r2SCAN with a full core hole gives an O atom (neighbours In at 2.06 Å (which has 5 O), In at 2.11 Å (5 O), In at 2.15 Å (5 O)) in amorphous mixed oxide of indium, gallium and zinc in the atomic proportions 10:1:1 (defect-free, quenched sample 5, 1 eV broadening, energy scale calibrated to ZnO's measured peak) (remark: not checked against measurements; a learned potential made the glass) a peak cross-section of the O K-edge absorption (1st of 3 peaks) of 0.82 Mb, a peak cross-section of the O K-edge absorption (2nd of 3 peaks) of 0.79 Mb and a peak cross-section of the O K-edge absorption (3rd of 3 peaks) of 0.41 Mb. HSE06 on r2SCAN geometries gives a Ga atom (bonded to 4 O at 1.81 to 1.85 Å) in amorphous mixed oxide of indium, gallium and zinc in the atomic proportions 1:4:1 (defect-free, quenched sample 3) (remark: such values missed their lab check; a learned potential made the glass; the sign means little, as η is near 1) a quadrupole coupling C_Q of ⁷¹Ga of -8.6 MHz. RPBE//rev-vdW-DF2 predicts that the reaction Si3H8* → SiH3SiHSiH3* + H* on Si-terminated Mo3Si(110) precovered with 3.7 N(CH3)2 per nm² (1.35 nm² cell) (remark: not checked against measurements; the layer rearranges into a higher form than its reference, and a lower one may exist; an adsorbate has partly split; the search may have missed a lower arrangement of the layer) has a reaction energy (each species adsorbed separately) of -0.42 eV. r2SCAN gives α-Ga2O3 (R-3c) with a 6.25% Sb fraction on the Ga sublattice (2.6×10²¹ cm⁻³) (periodic array of neutral dopants, at the undoped r2SCAN lattice, no spin-orbit coupling) (remark: not checked against measurements; the conduction band edge is ill-defined) a shift on doping of the lowest level into which the conduction band edge splits of -1.353 eV, a spectral weight of the lowest level into which the conduction band edge splits of 48 %, a shift on doping of the second-lowest level into which the conduction band edge splits of 0.772 eV and a spectral weight of the second-lowest level into which the conduction band edge splits of 50 %. DD-PBE0 on HSE06 geometries gives Ca on Al's site next to Ca on Al's site in wurtzite AlN [P63mc] (charge -1, spin 1/2, about Cs symmetry, nucleus: Al with 4 N at 1.84 to 1.91 Å, 2.99 Å from the atom with the most spin) (remark: the isotropic part lacks core polarization) an isotropic ²⁷Al hyperfine coupling a of 0.56 MHz and an axial ²⁷Al hyperfine coupling b (A∥ = a + 2b) of 0.46 MHz. r2SCAN predicts that the V_Cu–O_i pair in AlCu3 [Pmmn, #59] (vacancy on the 4e Cu site, with the a axis shorter than b) (remark: not checked against measurements; a lower pair with a displaced host atom isn't counted) has a formation energy relative to that of O's most stable site (extreme Cu-rich limit, where a native defect costs no energy) of 0.15 eV, a formation energy relative to that of O's most stable site (extreme Al-rich limit, where a native defect costs no energy) of 0.08 eV and a formation energy relative to that of O's most stable site (chemical potentials midway between their two extremes) of 0.08 eV. optB88-vdW//rev-vdW-DF2 gives CH3NC(CH3)(O)NCH2(ads) → CH3NC(CH3)O(ads) + CH2N(ads) on Co(0001) (remark: the same calculation in rev-vdW-DF2 missed its lab check) an activation barrier from the adsorbed reactant of 0.14 eV. optB88-vdW//rev-vdW-DF2 predicts that the loss of one H atom from adsorbed NH2 to the Si/Ti-terminated Ti5Si3(0001) surface, leaving NH* and H* (remark: not checked against measurements; the program warned about an electronic state) has a reaction energy (each species adsorbed separately) of -1.79 eV. r2SCAN+rVV10 gives a Pt atom (in C8H13Pt; bonded to 7 C, and to Al of the surface) of the adsorbed product of the step Pt(MeCp)Me3 → Pt(MeCp)Me2* + Me* on bare Al(111) slab (coverage 0.91 per nm²) (remark: the product may have lower forms) a shortest bond length Pt-C of 2.06 Å, a longest bond length Pt-C of 2.44 Å, a bond length Pt-Al (to the surface) of 2.44 Å and a height above the adsorbate-free surface's top heavy atom of 3.1 Å. r2SCAN gives interstitial N at the Si core of the basal 90° Shockley partial in SiC [P63mc] (4H polytype, Burgers vector 1/3⟨1-100⟩, line along ⟨11-20⟩, glide plane (0001), core structure: glide set, with the double-period reconstruction, one defect per 12.3 Å of line) a distance from N to its nearest atom (at the core, charge +1) of 1.50 Å, a Löwdin charge of N (at the core, charge +1) of -0.72 e, a distance of its best site from the core's centre (charge +1) of 0.9 Å and an excess Voronoi volume of its best site in the clean core (charge +1) of 5.6 %. r2SCAN+rVV10 predicts that the band of the O-H stretch of OH bonded to La (one mode per cell) at the reacting site after the step La-O-H* + HfCl4 → La-O-HfCl3* + HCl (earlier: LaCp3 binds at O-H and loses Cp as CpH, then H2O replaces the grafted group's Cp with OH, releasing CpH (twice)) on α-cristobalite SiO2(101) with 4.9 single silanols per nm² (1.6 nm² cell) (remark: the product may have lower forms) has a mean length of the stretching bonds of 0.958 Å and a Cartesian force constant between the bond's two atoms (along the bond) of 51.2 eV/Å². DD-r2SCAN gives the point defect Fe_Sn in rutile SnO2 (net spin 4 μB at charge 0 and 5 μB at charge -1) (remark: such barriers missed their lab check, and real ones can be far lower) a classical capture barrier from the configuration-coordinate curves (electron capture at charge 0) of 0.59 eV, a Marcus capture barrier (electron capture at charge 0) of 1.05 eV and a Marcus capture barrier (hole capture at charge -1) of 0.02 eV. TASK predicts that S-decorated O vacancy near the interface of amorphous HfO2 on amorphous InGaZnO4 (5.7 Å into the amorphous HfO2 from interface 1) (remark: one site in one model; a metastable level in HSE06; the passivant doesn't stay bonded at the defect; includes a wider rearrangement of the stack; its depth differs with its charge; the same calculation in HSE06 missed its lab check) has a transition level above valence band of amorphous InGaZnO4 (+5/+4) of 1.53 eV. r2SCAN+rVV10//rev-vdW-DF2 predicts that CH3CHOH adsorbed on Ir(111) precovered with 1.9 (Cp) per nm² (1.61 nm² cell) (remark: the same calculation in rev-vdW-DF2 missed its lab check on clean surfaces; the layer has a lower arrangement that the search missed) has a formation energy (against CH4(g), H2O(g) and H2(g)) of 1.30 eV. HSE06 predicts that germanium diffusing interstitially in rhombohedral AlLaO3 (path: the lowest for long-range travel, charge 0) (remark: depends on the cell's size; not checked against measurements) has a migration barrier of 1.92 eV. RPBE ΔSCF on r2SCAN+rVV10 geometries gives an O atom (in CO; bonded to C, and to 2 W of the surface) of reacted COS (split into CO (on W) and S (on W)) on bare W(110) slab (coverage 0.88 per nm²) (remark: not checked against measurements; other products may be lower) a core-level O 1s binding-energy shift (relative to O bonded to C in gaseous COS, after adding the adsorbate-free surface's work function) of -3.87 eV.